formula; case; method; remark; quadrupole coupling C_Q of ¹⁷O [MHz]
low-density a-InGaZnO4 model with ρ = 5.24 g·cm⁻³; "O atom (bonded to 1 In and 2 Ga; to 1 In, 2 Ga and 1 Zn without the defect; 2.42 Å from the defect) at an O vacancy (charge +2; the missing O was bonded to 1 In, 1 Ga and 1 Zn; nearest metals Ga at 2.4 Å, In at 2.5 Å, Zn at 2.6 Å, Ga at 2.8 Å and Zn at 3.3 Å)"; HSE06 on r²SCAN geometries; "such values missed their lab check; a learned potential made the glass"; 5.02
amorphous gallium-zinc oxide (2:1 Ga:Zn); O atom (bonded to 2 Ga and 1 Zn at 1.84 to 1.94 Å), pristine, quenched model 3; HSE06 on r²SCAN geometries; "such values missed their lab check; a learned potential made the glass"; 6.31
amorphous In-Ga oxide (In:Ga = 1:5); O atom (bonded to 3 Ga at 1.83 to 1.95 Å), defect-free, quenched sample 4; HSE06 on r²SCAN geometries; "such values missed their lab check; a learned potential made the glass"; 5.58
amorphous gallium-zinc oxide (1:1 Ga:Zn); "O atom (bonded to 2 Ga and 1 Zn; 2.75 Å from the defect) at an O vacancy holding two H (charge 0; as two H on metals; the missing O was bonded to 2 Ga and 1 Zn; nearest metals Ga at 1.8 Å, Zn at 2.0 Å, Zn at 3.0 Å, Zn at 3.1 Å and Ga at 3.2 Å)"; LAK on r²SCAN geometries; "such values missed their lab check; a learned potential made the glass; includes a lasting rearrangement of the glass"; 4.61